Simulation summary

[r2SCAN+D4] HfSe5 (Cmcm) (remark: without spin-orbit coupling): theoretical band gap = 0.00 eV
[RPBE] orthorhombic O4 Rb2 Ru1 (Pnma, orthorhombic), (001) surface (remark: relaxed again to a c axis 10% longer than its try's): adsorption energy of H by RPBE = -0.11 eV, adsorption energy of CH3 by RPBE = 1.40 eV, adsorption energy of H less that of CH3 by RPBE = -1.50 eV
[r2SCAN] ZnGeO3 ilmenite: energy of formation = -1.75 eV/atom
[r2SCAN] Ag2In2TeSe3 (C2): energy of formation = -0.49 eV/atom